First-principles data

amorphous InGaZnO4 with 6.9 OH per nm², O atom (bonded to C, and to Ga of the surface) of intact adsorbed CO2, coverage 0.86 per nm²
functional: PBEsol ΔSCF on r²SCAN+rVV10 geometries
remark: not checked against measurements; one small patch, and a learned potential made the glass; the surface is metastable, as it has a lower form; at best metastable, as a reacted form is lower; a bond of the surface opens
O 1s binding energy minus that of O bonded to C in gaseous CO2: -4.68 eV